First-principles data

RbCa2Au4(112) surface (Immm); r²SCAN; surface energy 0.5 J/m²